initially clean Ag(111) after adsorption of 4.6 S atoms per nm², 0.86 nm² slab cell / r2SCAN+rVV10 (remark: a rebuilt layer, which a real surface needn't reach; from a provisional projection) / mean S-Ag ICOHP (added S bonded to 4 Ag) -1.65 eV / mean S-Ag bond order ICOBI (added S bonded to 4 Ag) 0.30